| crystal | symmetry | method | remark | mixing energy relative to TiTaC2 and TiNbC2 in the P2/m structure [meV atom⁻¹] |
|---|---|---|---|---|
| Nb2TaTi3C6 | P2/m | GGA-PBE | doubtful: it includes the strain energy of another functional's geometry | 0.851 |